Within r2SCAN with HSE06 band edges, a Eu-for-Ca substitution (Eu_Ca) in trigonal Sr2CaO3 (P-3m1) (at the chemical potential limit most favorable to the defect) is found to have a formation energy (charge +2, Fermi level at VBM) of -3.64 eV, a formation energy (charge +1, Fermi level at VBM) of -3.11 eV and a formation energy (charge 0, Fermi level at VBM) of 0.01 eV.
The Ga self-interstitial (Ga_i) in hexagonal InGaO3 (at the chemical potential limit most favorable to the defect) was studied in r2SCAN with HSE06 band edges (remark: further charges may be stable), where its energy of defect formation with the Fermi level at the gap centre equals 0.42 eV.
Within DFT-HSE06, monoclinic MgGe(PO4)2 (10-1) (C2/m) (O termination above 3 O, from the bulk band edges) is found to have an electron affinity χ of 4.2 eV.
Ca vacancy in Ca2(Se2O5)(SeO3) (P-1) (site 2i at 0.26 0.54 0.65, in the growth that favours it most) was studied in r2SCAN with HSE06 band edges (remark: further charges may be stable), where its energy of defect formation with the Fermi level at the gap centre equals 1.41 eV.
The complex formed by a Mg-for-Zn substitution and a Li interstitial defect (Mg_Zn–Li_i) in wurtzite zinc monoxide was studied in DFT-HSE06 (remark: shallow levels aren't counted), where its only thermodynamically stable charge state equals 1 e.
Within r2SCAN with HSE06 band edges, Al on N's site in Ca3AlN3 (P21/c) (site 4e at 0.34 0.07 0.68, in the growth that favours it most) is found to have an energy of defect formation with the Fermi level at the gap centre of 5.79 eV.
Within DFT-r2SCAN, orthorhombic Fe11Si (100) (Cmmm) (Fe11Si termination above Fe11Si) is found to have a sphere-integrated magnetisation of the outermost iron atoms of 2.90 Bohr magnetons.
monoclinic NaY(PO4)F (001) (C2/m) (half a plane of Na2O2 termination above PO, from the bulk band edges) was studied in DFT-r2SCAN, where its valence band maximum below the vacuum level equals 6.9 eV.